RPBE//rev-vdW-DF2 run on the reaction Ru(EtCp)2* → Ru(cyclo[C(CHCH3)CHCHCHCH])(EtCp)* + H* on Ru(0001) precovered with 7.5 NH per nm², 1.59 nm² cell (remark: the reactant is unbound in this method, so this means little) finished: activation barrier from the adsorbed reactant = 1.99 eV
r²SCAN+rVV10//rev-vdW-DF2 run on the reaction Mo(CO)6* → Mo(CO)5* + CO* on Si-terminated Mo3Si(110) (remark: the same calculation in rev-vdW-DF2 missed its lab check) finished: activation barrier from the adsorbed reactant = 0.80 eV, energy of the transition state relative to the gas-phase reactant = 0.29 eV
r²SCAN+rVV10//rev-vdW-DF2 run on AlCl3F* → AlCl2F* + Cl* on the Al-terminated Al3Ti(110) surface (remark: the same calculation in rev-vdW-DF2 missed its lab check) finished: activation barrier from the adsorbed reactant = 0.00 eV
rev-vdW-DF2 run on SiBrN(CH3)2* → SiN(CH3)2* + Br* on the Si-terminated TaSi2(10-12) surface (remark: this method missed its lab check) finished: activation barrier from the adsorbed reactant = 0.60 eV
r²SCAN+rVV10//rev-vdW-DF2 run on the reaction CH2C* → CH2* + C* on Si-terminated ZrSi2(021) (axes c < a < b) (remark: the same calculation in rev-vdW-DF2 missed its lab check) finished: activation barrier from the adsorbed reactant = 1.40 eV
RPBE//rev-vdW-DF2 run on decomposition of surface-bound CH2C(CH)N to surface-bound CHC(CH)N and hydrogen adatom on Mo(111) finished: activation barrier from the adsorbed reactant = 0.92 eV
rev-vdW-DF2 run on the reaction Hf(HCl)NCl2* → HfNCl2* + HCl* on Hf/N-terminated HfN(100) (remark: this method missed its lab check; freeing the products takes more than this barrier; a reactant or product has no intact minimum) finished: activation barrier from the adsorbed reactant = 0.06 eV
optB88-vdW//rev-vdW-DF2 run on H atom transfer from adsorbed CH3CH2CH3 to the Al-terminated θ-CuAl2(001) surface, leaving CH3CH2CH2* (remark: the same calculation in rev-vdW-DF2 missed its lab check) finished: activation barrier from the adsorbed reactant = 1.48 eV, energy of the transition state relative to the gas-phase reactant = 1.13 eV
RPBE//rev-vdW-DF2 run on decomposition of surface-bound CH2N to surface-bound HCN and hydrogen adatom on Co(0001) finished: activation barrier from the adsorbed reactant = 0.93 eV
rev-vdW-DF2 run on SiH4* → SiH3* + H* on Cl-precovered Co/Si-terminated CoSi(100) (8.5 Cl/nm²), in-plane cell area 1.17 nm² (remark: this method missed its lab check on clean surfaces' barriers; the surface itself rearranges) finished: activation barrier from the adsorbed reactant = 0.84 eV, reverse activation barrier from the separately adsorbed products = 0.69 eV, energy of the transition state relative to the gas-phase reactant = 0.64 eV
RPBE//rev-vdW-DF2 run on scission of surface-bound CCN into surface-bound CN and a carbon adatom on Rh(111) finished: activation barrier from the adsorbed reactant = 1.50 eV
RPBE//rev-vdW-DF2 run on decomposition of adsorbed CHCHCH to adsorbed C2H2 and CH over Ni/Si-terminated NiSi(111) with 13.0 preadsorbed silicon atoms per square nanometer, in-plane cell area 1.16 nm² finished: activation barrier from the adsorbed reactant = 1.81 eV, reverse activation barrier from the separately adsorbed products = 1.35 eV, energy of the transition state less that on the clean surface, both relative to the gas = 0.38 eV
r²SCAN+rVV10//rev-vdW-DF2 run on the reaction SiF2* → SiF* + F* on Si-terminated CoSi2(111) (remark: the same calculation in rev-vdW-DF2 missed its lab check) finished: activation barrier from the adsorbed reactant = 1.12 eV, energy of the transition state relative to the gas-phase reactant = -1.45 eV
optB88-vdW//rev-vdW-DF2 run on *AlHI → *AlH + *I on the Al/Ir-terminated IrAl(110) facet (remark: the same calculation in rev-vdW-DF2 missed its lab check; a bond is so stretched that an adsorbate may be little more than its pieces; the barrier may be far too high, as the path may not begin at the reactant's lowest pose; DFT didn't follow the whole path; the saddle is mainly another motion than the bond's breaking) finished: activation barrier from the adsorbed reactant = 0.75 eV
rev-vdW-DF2 run on C–H scission of CpH* to (Cp)* and H* over the Al3Sc(111) facet terminated by aluminum and scandium (remark: this method missed its lab check) finished: activation barrier from the adsorbed reactant = 0.33 eV, energy of the transition state relative to the gas-phase reactant = -0.90 eV
RPBE//rev-vdW-DF2 run on bond cleavage in Ta(NH3)I* yielding Ta(NH2)I* + H* on ε-TaN(10-11) terminated by N atoms (remark: the barrier may be too low, as DFT didn't follow the whole path) finished: activation barrier from the adsorbed reactant = 0.75 eV